Calculated properties

| compound | case | theory | remark | result |
|---|---|---|---|---|
| TiN(111), with a full layer of O in the places of the next N, and H on one O in three versus methylated amorphous SiO2 (a model of SiOCH), with 2.8 Si-CH3 and 1.4 OH per nm² | initial uptake of bis(ethylcyclopentadienyl)ruthenium after the inhibitor acetic acid (100 Pa; a full layer wherever it stays), precursor pressure of 10 Pa | transition-state theory on optB88-vdW//r²SCAN+rVV10 (no better than guessing on published processes) | r2SCAN+rVV10 missed its lab check on sticking probabilities; first steps on ideal surfaces, not a film's selectivity; one patch of a glass that a learned potential made; the limits are for a further step that takes 1 s or no time; the slab may have a lower form; this approach missed its lab check on selectivity; uptake on oxidised TiN is rough | lower limit of log10 of the uptake rate on oxidised TiN over that on SiOCH (150 °C) 12.4; upper limit of log10 of the uptake rate on oxidised TiN over that on SiOCH (150 °C) 24.7 |
| CH2F2 on bare TiO2 anatase (101) | molecularly adsorbed at 0.86 per nm² | r²SCAN+rVV10 | - | deformation energy of the surface 0.07 eV; deformation energy of the adsorbate 0.05 eV; interaction energy of the deformed adsorbate and surface -0.71 eV; nonlocal dispersion term of the adsorption energy -0.17 eV; zero-point energy change on adsorption 0.03 eV; highest harmonic wavenumber of the adsorbate 3170 cm-1 |